According to r²SCAN, Sc3Pt2Si4 [C2/m] has an absorptive part of the interband relative permittivity at 0.5 eV of 68, an absorptive part of the interband relative permittivity at 0.75 eV of 45, an absorptive part of the interband relative permittivity at 1 eV of 30, an absorptive part of the interband relative permittivity at 1.25 eV of 24, an absorptive part of the interband relative permittivity at 1.5 eV of 23 and an absorptive part of the interband relative permittivity at 2 eV of 22.
At the r²SCAN level, orthorhombic intermetallic Ba2PdZn5 [Cmcm] shows an absorptive part of the interband relative permittivity at 3 eV of 8.1 and an absorptive part of the interband relative permittivity at 5 eV of 3.4.
At the r²SCAN level, tetragonal intermetallic Y5PtAg4 [P4/mmm] shows an absorptive part of the interband relative permittivity at 3 eV of 5.1 and an absorptive part of the interband relative permittivity at 5 eV of 7.3.
At the r²SCAN level, hexagonal yttrium indium carbide Y2InC [P6_3/mmc] shows an absorptive part of the interband relative permittivity at 3 eV of 5.8 and an absorptive part of the interband relative permittivity at 5 eV of 8.1.
At the r²SCAN level, YbFe2Ge2 [I4/mmm] shows an absorptive part of the interband relative permittivity at 0.5 eV of 56, an absorptive part of the interband relative permittivity at 0.75 eV of 40, an absorptive part of the interband relative permittivity at 1 eV of 28, an absorptive part of the interband relative permittivity at 1.25 eV of 19, an absorptive part of the interband relative permittivity at 1.5 eV of 16 and an absorptive part of the interband relative permittivity at 2 eV of 16.
According to r²SCAN, tetragonal hafnium copper silicide HfCuSi [I4/mmm] has an absorptive part of the interband relative permittivity at 3 eV of 15 and an absorptive part of the interband relative permittivity at 5 eV of 9.6.
According to r²SCAN, orthorhombic lanthanum palladium silicide La3Pd5Si [Imma] has an absorptive part of the interband relative permittivity at 0.5 eV of 61, an absorptive part of the interband relative permittivity at 0.75 eV of 48, an absorptive part of the interband relative permittivity at 1 eV of 34, an absorptive part of the interband relative permittivity at 1.25 eV of 26, an absorptive part of the interband relative permittivity at 1.5 eV of 21 and an absorptive part of the interband relative permittivity at 2 eV of 18.
At the r²SCAN level, Nb5Mo4Pd [P4/mmm] shows an absorptive part of the interband relative permittivity at 0.5 eV of 119, an absorptive part of the interband relative permittivity at 0.75 eV of 79, an absorptive part of the interband relative permittivity at 1 eV of 56, an absorptive part of the interband relative permittivity at 1.25 eV of 49, an absorptive part of the interband relative permittivity at 1.5 eV of 43 and an absorptive part of the interband relative permittivity at 2 eV of 27.
According to r²SCAN, YAg2Ga [P63/mmc] has an absorptive part of the interband relative permittivity at 0.5 eV of 75, an absorptive part of the interband relative permittivity at 0.75 eV of 32, an absorptive part of the interband relative permittivity at 1 eV of 22, an absorptive part of the interband relative permittivity at 1.25 eV of 15, an absorptive part of the interband relative permittivity at 1.5 eV of 8.9 and an absorptive part of the interband relative permittivity at 2 eV of 13.
According to r²SCAN, SrPd2Al2 [I4/mmm] has an absorptive part of the interband relative permittivity at 0.5 eV of 52, an absorptive part of the interband relative permittivity at 0.75 eV of 44, an absorptive part of the interband relative permittivity at 1 eV of 42, an absorptive part of the interband relative permittivity at 1.25 eV of 34, an absorptive part of the interband relative permittivity at 1.5 eV of 24 and an absorptive part of the interband relative permittivity at 2 eV of 7.2.
At the r²SCAN level, orthorhombic intermetallic W2RuIr [Pmma] shows an absorptive part of the interband relative permittivity at 3 eV of 24 and an absorptive part of the interband relative permittivity at 5 eV of 16.
At the r²SCAN level, Ca2Pt4Zn3Al [P-4m2] shows an absorptive part of the interband relative permittivity at 0.5 eV of 58, an absorptive part of the interband relative permittivity at 0.75 eV of 48, an absorptive part of the interband relative permittivity at 1 eV of 43, an absorptive part of the interband relative permittivity at 1.25 eV of 32, an absorptive part of the interband relative permittivity at 1.5 eV of 29 and an absorptive part of the interband relative permittivity at 2 eV of 18.
According to r²SCAN, La2PdPt [Amm2] has an absorptive part of the interband relative permittivity at 3 eV of 14 and an absorptive part of the interband relative permittivity at 5 eV of 8.0.
At the r²SCAN level, orthorhombic scandium titanium nitride ScTi3N4 [Cmmm] shows an absorptive part of the interband relative permittivity at 0.5 eV of 41, an absorptive part of the interband relative permittivity at 0.75 eV of 14, an absorptive part of the interband relative permittivity at 1 eV of 5.5, an absorptive part of the interband relative permittivity at 1.25 eV of 3.2, an absorptive part of the interband relative permittivity at 1.5 eV of 2.3 and an absorptive part of the interband relative permittivity at 2 eV of 1.7.
According to r²SCAN, ZrRhIrGa [I-4m2] has an absorptive part of the interband relative permittivity at 0.5 eV of 7.5, an absorptive part of the interband relative permittivity at 0.75 eV of 10, an absorptive part of the interband relative permittivity at 1 eV of 12, an absorptive part of the interband relative permittivity at 1.25 eV of 13, an absorptive part of the interband relative permittivity at 1.5 eV of 14 and an absorptive part of the interband relative permittivity at 2 eV of 19.
According to r²SCAN, tetragonal copper germanide Cu2Ge [P4/nmm] has an absorptive part of the interband relative permittivity at 3 eV of 14 and an absorptive part of the interband relative permittivity at 5 eV of 7.9.